DFT results

[PBE+D3(BJ)] Au₂H₂PCl in Pm: E_f = 0.08 eV per atom
[BLYP+D3] CsCuCl3 in C2221, +1% biaxial strain in the (001) plane, other dimensions held: energy relative to the unstrained structure = 0.965 meV per atom, average in-plane stress (σxx + σyy)/2 (tensile > 0) = 0.515 GPa
[DFT (PBE)] NbMo7N8 in P3m1, -2% uniaxial strain along [0001]: theoretical electronic band gap = 0.00 eV
[PET-MAD-S 1.6+D3(BJ) (machine-learned potential)] gallium aluminum arsenide GaAl₄As₅ in Imm2, uniaxial strain ε = +0.5% along [001]: V/N = 22.6 A^3/atom